DFT results

compound & symmetry & case & measured & method & remark & result \\
\hline
ZrCdAl$_{2}$ & P4/mmm, #123 & on the lattice of ZrGaAl2 & - & r2SCAN & - & bulk modulus B$_{0}$ 145 GPa \\
Mn$_{2}$Ti$_{2}$CSi$_{2}$ & I4/mmm, #139 & on the lattice of Mn2Zr2CSi2 & - & PBEsol+SOC & - & near-Fermi-level density of states (DOS, window half-width ≈ 0.2 eV) 0.780 states/eV per atom; largest on-site spin moment 1.091 μ_B; largest single-atom μ$_{orb}$ (magnitude) 0.014 μ_B \\
TiGe$_{2}$O$_{6}$ & P$\bar{3}$1m, #162 & - & - & MACE-MPA-0 (machine-learned potential) & - & second-order elastic constant C$_{44}$ 142.3 GPa; Poisson's ratio from the Hill-averaged bulk and shear moduli 0.255; polycrystalline longitudinal elastic wave velocity v$_{l}$ 8.280 km/s; v$_{t}$ (polycrystal) 4.745 km/s; θ$_{D}$ from the mean sound velocity 729.8 K \\
FeRhIr$_{4}$ & Amm2, #38 & - & - & PET-OMat-S (machine-learned potential) & without LO-TO splitting & maximum zone-center phonon frequency (no LO-TO splitting) 213 cm-1 \\
Ta2O5 & C2/m & at 12 GPa & Ta2O5 (phase not stated) at ambient pressure: refractive index 2.24 (single crystal, at 514.5 nm) & TPSS & - & photon energy at which the absorption coefficient reaches 10 μm⁻¹ 3.385 eV; reflectivity R(λ = 589 nm) 18.18 %; index of refraction at 589 nm 2.486; absorption index k at 589 nm 0.001; index of refraction at 193 nm 1.953; absorption index k at 193 nm 1.209 \\
TiFe2Al & P4/mmm & - & - & r2SCAN & - & mass density 6.367 g/cm^3; mean distance to the closest neighbouring atom 2.507 angstrom; cell length a 2.914 angstrom; c lattice constant 5.730 angstrom; avg. NN distance at the Ti site (8 neighbors) 2.515 angstrom \\
Mn$_{2}$FePb & P4/mmm, #123 & - & - & PBEsol+SOC & - & magnetic moment per atom 2.0 μB per atom \\
Sc$_{2}$MnCdC & P4/mmm, #123 & - & - & LDA & not the ground state; doubtful; without LO-TO splitting & maximum zone-center phonon frequency (no LO-TO splitting) 747 cm-1 \\
rhombohedral molybdenum diboride & - & - & MoB2 (hexagonal, P6/mmm): band gap 0 eV (metallic, no gap) & HSE06 & - & theoretical band gap 0.0 eV \\
Hf$_{3}$VO$_{8}$ & P$\bar{4}$m2, #115 & - & - & r2SCAN & - & volume per atom 11 Å^3/atom \\
molybdenum vanadium rhenium sulfide (Mo₂VReS₈) & Imm2 & - & - & rVV10 & - & modulus of rigidity (Hill average) 35.60 GPa; Young's modulus E in the Hill approximation 88.41 GPa; Poisson's ratio from the Hill-averaged bulk and shear moduli 0.242 \\
NiCo$_{4}$Pd & P3m1, #156 & - & - & LDA & - & near-Fermi-level density of states (DOS, window half-width ≈ 0.2 eV) 0.878 states/eV per atom; spin polarization near the Fermi level -61.46 %; largest on-site spin moment 1.761 μ_B \\
Sn4GeSiC2 & Pm & at 4 GPa & - & vdW-DF2 & - & theoretical band gap 0.0 eV \\
Rb$_{2}$MnFeC$_{6}$N$_{6}$ & Fm$\bar{3}$m, #225 & on the lattice of Cs2MnFeC6N6 & - & mBEEF & doubtful: a control may not isolate what it is meant to, or may not be quite as described & largest on-site spin moment 4.433 μ_B \\
Rb2KCu3P2 & R-3m & - & - & PBEsol & - & volume per atom 24 Å^3/atom \\
BaSrAl$_{4}$S$_{8}$ & C222, #21 & +2% biaxial strain in the (100) plane & - & SG4 & - & strain energy 3.821 meV atom⁻¹; average in-plane normal stress (+ tensile, − compressive) 1.303 GPa \\
TiHfSn2S8 & P2/m & - & - & r2SCAN+D3(BJ) & - & volume per atom 22 Å^3/atom \\
nickel(III) chloride (NiCl$_{3}$) & R$\bar{3}$, #148 & - & - & rev-vdW-DF2+SOC & - & largest on-site spin moment 0.677 μ_B; largest single-atom μ$_{orb}$ (magnitude) 0.053 μ_B \\
BaSrZr$_{2}$O$_{6}$ & R3m, #160 & at 15 GPa & - & HISS+SOC & doubtful: the cell's symmetry or starting geometry may have kept it from a lower structure & theoretical E$_{g}$^dir 5.819 eV \\
Ga$_{2}$Al$_{4}$N$_{3}$As$_{3}$ & P3m1, #156 & -0.8% uniaxial strain along [1-100] & - & PET-OMAD-S (machine-learned potential) & - & volume per atom 16 Å^3/atom \\
BaAgCrTe$_{3}$ & P2$_{1}$/m, #11 & no spin & - & r2SCAN & - & cell length a 8.277 angstrom; cell parameter along the b axis 4.224 angstrom; c lattice constant 10.08 angstrom; mass density 6.719 g/cm^3; mean distance to the closest neighbouring atom 2.840 angstrom \\
InAl$_{3}$Sb$_{2}$As$_{2}$ & R3m, #160 & -2.25% biaxial strain in the (0001) plane, other dimensions held & - & HSE06 & - & theoretical band gap 0.4 eV \\
Ti4GaSn & P-6m2 & - & - & MS-PBEl & - & volume per atom 17 Å^3/atom \\
magnesium orthogermanate (Mg$_{2}$GeO$_{4}$) & I$\bar{4}$2d, #122 & - & Mg2GeO4 (olivine, Pnma): bulk modulus 120 GPa (single crystal, 298 K, adiabatic) & rigid-ion Morse (force field) & - & bulk modulus B$_{0}$ 104 GPa \\